Calculated properties

DFT (r2SCAN) run on La3AgIn2 (space group P-3m1) finished: shortest La–In bond length = 3.35 Å, shortest La–Ag bond length = 3.37 Å
r2SCAN+rVV10 run on Hg3ZrTe2Br6 (space group C2/m) finished: shortest Zr–Br bond length = 2.63 Å, shortest Hg–Te bond length = 2.71 Å
DFT (r2SCAN) run on Ba5Ga5Ge (space group P-6m2) finished: minimum Ga–Ga interatomic distance = 2.63 Å, shortest Ba–Ga bond length = 3.46 Å, shortest Ba–Ge bond length = 3.46 Å
r2SCAN+rVV10 run on Ca2La4Bi3N2 (space group I4/mmm) finished: shortest Ca–N bond length = 2.38 Å, shortest La–N bond length = 2.51 Å, shortest Ca–Bi bond length = 3.24 Å, shortest La–Bi bond length = 3.39 Å
DFT (r2SCAN) run on Ca2Zn5Ge (space group Cmcm) finished: shortest Zn–Ge bond length = 2.50 Å, minimum Zn–Zn interatomic distance = 2.50 Å, shortest Ca–Zn bond length = 3.08 Å
r2SCAN+U+rVV10 run on Na4CoBr6 (space group Cc) finished: shortest Co–Br bond length = 2.39 Å, shortest Na–Br bond length = 2.78 Å
DFT (r2SCAN) run on RbNa3Pa4O12 (space group Im-3) finished: shortest Pa–O bond length = 2.19 Å, shortest Na–O bond length = 2.43 Å, shortest Rb–O bond length = 3.01 Å
DFT (r2SCAN) run on CsHB2P2O9 (space group P21/c) finished: shortest H–O bond length = 1.04 Å, shortest B–O bond length = 1.41 Å, shortest P–O bond length = 1.49 Å, shortest Cs–O bond length = 3.13 Å
r2SCAN+rVV10 run on C4H10Cl4HfSe2 (space group P21) finished: shortest C–H bond length = 1.09 Å, shortest C–Se bond length = 1.95 Å, shortest Hf–Cl bond length = 2.36 Å
DFT (r2SCAN) run on Ag2PHSe4 (space group P1) finished: shortest H–Se bond length = 1.48 Å, shortest P–Se bond length = 2.20 Å, shortest Ag–Se bond length = 2.61 Å
DFT (r2SCAN) run on SrBi2O4 (space group I41) finished: shortest Bi–O bond length = 2.10 Å, shortest Sr–O bond length = 2.54 Å
r2SCAN+U run on Cs2NpB2O7 (space group C2/c) finished: shortest B–O bond length = 1.35 Å, shortest Np–O bond length = 1.82 Å, shortest Cs–O bond length = 3.00 Å